Calculated properties

r2SCAN run on Na1 Nb1 O3 [Pnma, no. 62] finished: distance between the nearest niobium and oxygen atoms = 1.98 Å, distance between the nearest sodium and oxygen atoms = 2.38 Å
r2SCAN run on Ag1 Mg2 Pd3 [Cmmm, no. 65] finished: distance between the nearest magnesium and palladium atoms = 2.70 Å, distance between the nearest palladium and silver atoms = 2.76 Å
r2SCAN run on inverse Heusler TiFe2Co finished: nearest-neighbour Fe–Fe distance = 2.52 Å, distance between the nearest titanium and cobalt atoms = 2.52 Å, distance between the nearest titanium and iron atoms = 2.52 Å
r2SCAN run on Hf1 Ir6 Sc5 [Immm, no. 71] finished: distance between the nearest hafnium and iridium atoms = 2.77 Å, distance between the nearest scandium and iridium atoms = 2.78 Å
r2SCAN run on Ca1 Li1 N1 Sn1 [I4mm, no. 107] finished: distance between the nearest lithium and nitrogen atoms = 1.92 Å, distance between the nearest tin and nitrogen atoms = 2.09 Å, distance between the nearest calcium and nitrogen atoms = 2.52 Å
r2SCAN run on Pt1 Sc1 Si1 [P-62m, no. 189] finished: distance between the nearest platinum and silicon atoms = 2.47 Å, distance between the nearest scandium and silicon atoms = 2.78 Å
r2SCAN run on Ir1 Pd1 Sn2 [Pmc21, no. 26] finished: distance between the nearest iridium and tin atoms = 2.66 Å, distance between the nearest palladium and tin atoms = 2.67 Å
r2SCAN run on Nb6Co16Ge7 [Fm-3m] finished: distance between the nearest cobalt and germanium atoms = 2.32 Å, distance between the nearest niobium and cobalt atoms = 2.77 Å